DFT results

When HfNbMn$_{3}$Ge$_{4}$ (space group Fmm2, orthorhombic) is calculated with BEEF-vdW, the net spin moment is 0.58 μB per atom.